Within HSE06 ΔSCF on r2SCAN geometries, a P-on-O substitution in InGaZnO4 (IGZO) [P2/m] (Ga and Zn ordered in rows, charge -1, on the O site with 1 Zn at 1.98 Å and 3 In at 2.15 to 2.17 Å, atom: In with 5 O at 2.09 to 2.32 Å and 1 P at 2.39 Å, 2.4 Å from the defect) (remark: such values missed their lab check, which had only other elements) is found to have a ΔEB(In 3d) relative to the same site in the perfect lattice of -0.65 eV and an In 3d XPS chemical shift vs. the mean of all indium sites in the defect-free crystal of -0.62 eV.